Calculated properties

Formula & System & Functional & Remark & Result \\
\hline
Si(110) slab with H atoms on the remaining surface sites & band of the rock of SiH2 bonded to Cl and Ge (one mode per cell) at the reacting site after the step SiH2Cl2(g) → SiH2Cl* + Cl* (at two bonded surface atoms (bare Ge and bare Ge)), cell area 1.3 nm² & PBEsol & not checked against measurements; the product may have lower forms & IR intensity per cell from the dynamic dipole normal to the surface 0.5 km/mol \\
(101) facet of SiO$_{2}$ (α-cristobalite) terminated by OCH$_{3}$ at an areal density of 4.9 nm⁻² & band of the O-C stretch of CH3 bonded to O (mixed with the Si-O stretch of O bonded to C and Si; skeletal bend at Si bonded to four O; 8 modes per cell), cell area 1.6 nm² & rev-vdW-DF2 & not checked against measurements & IR intensity per cell from the dynamic dipole normal to the surface 520 km/mol \\
otherwise H-covered 4H-SiC(000-1) with bilayer steps & band of the umbrella of SiH3 bonded to Si (one mode per cell) at the reacting site after the step SiH4(g) → SiH3* + H* (at an atom of a step's edge and the lower terrace's nearest (bare Si and bare C); with very narrow terraces), cell area 2.6 nm² & PBEsol & not checked against measurements; the product may have lower forms; rough, from few k-points & IR intensity per cell summed over both in-plane directions 150 km/mol \\
β-Si$_{3}$N$_{4}$(0001) with 6.0 NH$_{2}$/nm² and 6.0 NH/nm² & band of the twist of CH2 bonded to C and Si (mixed with the rock of CH3 bonded to C; the higher in wavenumber of 2 such; one mode per cell) at the reacting site after the step N-H* + Si(nPr)Cl3 → N-Si(nPr)Cl2* + HCl, cell area 1.5 nm² & PBEsol & not checked against measurements; the product may have lower forms & IR intensity per cell from the dynamic dipole normal to the surface 1.3 km/mol \\
bare Co(0001) surface & band of the S-C stretch of CH2 bonded to C and S (mixed with the skeletal bend at CH2 bonded to C and S; one mode per cell) at the reacting site after the step EtSH → SEt* + H* (EtSH dissociates at a bond to H), cell area 0.8 nm² & rev-vdW-DF2 & not checked against measurements; the product may have lower forms & IR intensity per cell from the dynamic dipole normal to the surface 0.0 km/mol \\
AlN(10-10), with one F on each top Al and one H on each top N & band of the antisymmetric Al-N stretch of NH bonded to three Al (mixed with the skeletal bend at NH bonded to three Al; skeletal bend at Al bonded to F and three N; 7 modes per cell), cell area 0.9 nm² & PBEsol & not checked against measurements & IR intensity per cell from the dynamic dipole normal to the surface 2.8 km/mol \\
bare Ru(0001) surface & band of the C-C stretch of CH bonded to two C and Ru (mixed with the bend of CH bonded to two C and Ru; the 4th highest in wavenumber of 4 such; one mode per cell) at the reacting site after the step aniline → NHPh* + H* (aniline dissociates at a bond to H), cell area 1.0 nm² & PBEsol & not checked against measurements; the product may have lower forms & IR intensity per cell from the dynamic dipole normal to the surface 1.2 km/mol \\
hydroxylated monoclinic HfO$_{2}$(-111) with terminal and bridging OH densities of 2.3 and 2.3 nm⁻² respectively & band of the O-H stretch of hydrogen-bonded OH bonded to two Hf (the higher in wavenumber of 2 such; one mode per cell) at the reacting site after the step O-H* + WF6 → O-WF5* + HF, cell area 1.3 nm² & r²SCAN+rVV10 & not checked against measurements; the product may have lower forms & IR intensity per cell from the dynamic dipole normal to the surface 81 km/mol \\
clean Si0.5Ge0.5(001)-2×1 & band of the bend of SiH bonded to two Ge and Si (2 modes per cell) at the reacting site after the step GeH4(g) → GeH3* + H* (at the two atoms of one dimer (bare Si and bare Si)), cell area 2.5 nm² & PBEsol & not checked against measurements; the product may have lower forms; rough, from few k-points & IR intensity per cell summed over both in-plane directions 710 km/mol \\
dimerized Ge(100)-(2×1) slab with one Ge–OH and one Ge–H bond per dimer (all Ge–OH on the same side of the row) & band of the Si-O stretch of O bonded to Ge and Si (mixed with the Ge-O stretch of O bonded to Ge and Si; one mode per cell) at the reacting site after the step O-H* + SiMe3(NMe2) → O-SiMe3* + HNMe2, cell area 1.3 nm² & rev-vdW-DF2 & not checked against measurements; the product may have lower forms & IR intensity per cell from the dynamic dipole normal to the surface 180 km/mol \\
hydroxylated α-Al$_{2}$O$_{3}$(0001) with a bridging OH density of 15.3 nm⁻² & band of the rock of CH3 bonded to Si (mixed with the antisymmetric Si-C stretch of CH3 bonded to Si; the 3rd highest in wavenumber of 3 such; 2 modes per cell) at the reacting site after the step O-H* + SiMe3(NMe2) → O-SiMe3* + HNMe2, cell area 1.4 nm² & r²SCAN+rVV10 & not checked against measurements; the product may have lower forms & IR intensity per cell from the dynamic dipole normal to the surface 10 km/mol \\
clean GaN(10-10) & band of the N-H stretch of NH bonded to three Ga (one mode per cell) at the reacting site after the step H2O(g) → OH* + H* (at two bonded surface atoms (bare Ga and bare N)), cell area 1.3 nm² & PBEsol & not checked against measurements; the product may have lower forms; rough, from few k-points & IR intensity per cell summed over both in-plane directions 0.4 km/mol \\